Pb$_2$SnHfO$_6$ (P4mm) / SevenNet-0 (machine-learned potential) / ΔH$_f$: -2.02 eV atom⁻¹